Computed values

Crystal; Space group; Case; Method; Remark; Result
monoclinic hafnium(IV) oxide; -; complex formed by Li in an interstitial position and Hf-site Sc, charge 0, atom: Sc with 7 O at 2.07 to 2.37 Å and 1 Li at 2.36 Å, part of the defect; HSE06 ΔSCF on r2SCAN geometries; such values missed their lab check, which had only other elements; Sc 2p core-level binding energy shift relative to substitutional Sc on the Hf site in charge state -1 0.15 eV
C-type scandium sesquioxide; -; complex formed by a vacant O site and Sc-site Al, charge 0, on the Sc site with 6 O at 2.12 Å, atom: Sc with 5 O at 2.07 to 2.15 Å, 2.1 Å from the defect; HSE06 ΔSCF on r2SCAN geometries; such values missed their lab check, which had only other elements; "Sc 2p core-level shift relative to the same site in the perfect crystal -1.41 eV; ΔEB(Sc 2p) relative to the perfect-crystal Sc site average -1.44 eV"
HfZrO4 (hafnium zirconate); Pc; complex formed by Zr-site Y and Hf-site Sc, polar orthorhombic phase, Hf and Zr in alternate (001) planes, charge 0, atom: Sc with 7 O at 2.08 to 2.26 Å, part of the defect; PBEsol ΔSCF on r2SCAN geometries; such values missed their lab check, which had only other elements; Sc 2p core-level binding energy shift relative to substitutional Sc on the Hf site in charge state -1 0.05 eV
wurtzite aluminium nitride; -; complex formed by Al-site Si and Al-site Sc, charge -1, atom: Sc with 4 N at 2.05 to 2.16 Å and 1 Si at 2.59 Å, part of the defect; r2SCAN ΔSCF; such values missed their lab check, which had only other elements; "Sc 2p core-level binding energy shift relative to substitutional Sc on the Al site in charge state 0 -1.69 eV; initial-state component of the Sc 2p XPS chemical shift, referenced to scandium substituting for aluminum in the 0 charge state -1.25 eV; final-state contribution to the Sc 2p core-level shift relative to Sc on the Al site in charge state 0 -0.44 eV"
4H-carborundum; -; complex formed by Si-site vanadium and Si-site Sc, 4H polytype, charge 0, on the Si site with 4 C at 1.88 to 1.89 Å and the Si site with 4 C at 1.89 to 1.90 Å, atom: Sc with 4 C at 2.10 to 2.15 Å, part of the defect; r2SCAN ΔSCF; such values missed their lab check, which had only other elements; "Sc 2p core-level binding energy shift relative to substitutional Sc on the Si site in charge state -1 0.66 eV; initial-state component of the Sc 2p XPS chemical shift, referenced to scandium substituting for silicon in the -1 charge state 0.71 eV; final-state contribution to the Sc 2p core-level shift relative to Sc on the Si site in charge state -1 -0.05 eV"